Simulation summary

Q: What does PBE give for BaPbZr2O6 (P4/mmm) (+0.5% biaxial strain in the (001) plane)?
A: The relative change in the (001) interplanar spacing is -0.282 %.

Task: estimate the PBEsol result for chalcopyrite ZnSiAs$_2$ (biaxial ε$_∥$ = -3%, (001) plane).
Answer: relative change in the (001) interplanar spacing 2.889 %